DFT results

Compound	Space group	Case	Theory	Remark	Result
AlB2-type TaB2	P6/mmm	dilute Pd solute	r²SCAN	it replaces Ta	solution energy at the solubility limit 1.52 eV; solute-induced volume change 1.4 Å³ per solute atom; maximum binding energy between the solute and a neighbouring vacancy 0.53 eV
Mo2C	P-31m, No. 162	dilute limit of Ag doping	r²SCAN	it replaces Mo	solution energy at the solubility limit 2.49 eV; solute-induced volume change 3.0 Å³ per solute atom
GaAlTe3	Cc, No. 9	magnesium incorporated on the aluminum sublattice	HSE	-	acceptor ionization energy (0/1-) 0.04 eV; acceptor level (0/1-) below E_c 1.36 eV
wurtzite BN	-	silicon incorporated on the boron sublattice, at the defect's most favorable μ limit	r2SCAN with HSE06 band edges	-	defect formation energy E^f for a mid-gap Fermi level 2.99 eV
Sc2S3	P-1, No. 2	hydrogen interstitial, at the defect's most favorable μ limit	r2SCAN with HSE06 band edges	-	formation energy in the +1 charge state with the Fermi level at the valence band maximum -0.05 eV; formation energy in the -1 charge state with the Fermi level at the valence band maximum 3.61 eV
zinc-blende BAs	-	diffusion of interstitial bromine, q = -1	RPA+ on HSE06's orbitals	this method missed its lab check	migration energy for three-dimensional diffusion 1.09 eV
BaHfSi3O9	P-6c2	Ba migration by the vacancy mechanism, charge: 2, path: the easiest that leads in all three directions	r2SCAN on a learned potential's paths	-	migration barrier E_m for 3D percolation 2.97 eV
PtV2S6	C2/m, No. 12	-	r2SCAN+rVV10	-	minimum Pt–S interatomic distance 2.33 Å; minimum V–S interatomic distance 2.36 Å
Sr2Rh5B4	Fmmm	(001) surface, ending in half a plane of Rh over Sr	r²SCAN	-	work function 3.1 eV
ordered CuBSe0.5S1.5	C2, No. 5	fluorine incorporated on the selenium sublattice	r2SCAN with HSE06 band edges	-	emission linewidth at room temperature for hole capture by the 0 charge state 0.34 eV
PrMn4Al8	I4/mmm, No. 139	(101) facet, top layer half a layer of Al, then Al and Mn2Al2 and, on the other side, top layer half a layer of Al, then PrMn2Al2	r²SCAN	-	mean surface energy γ 1.51 J/m^2; half the trace of the mean surface stress tensor (tensile positive) 0.3 N/m
PrRh2Ge2	I4/mmm, No. 139	(101) facet, top layer Rh, then Ge	r²SCAN	-	work function 4.8 eV